Computed values

uncovered (110) face of tantalum, O atom (in OH; bonded to H, and to 3 Ta of the surface) of reacted acetic acid (split into C2H3O (on Ta) and OH (on Ta)), adsorbate coverage of 0.81 per nm² by PBEsol ΔSCF on r²SCAN+rVV10 geometries (remark: other products may be lower) → binding energy Eb of the oxygen 1s level with respect to the Fermi energy after calibration to one experimental line 532.83 eV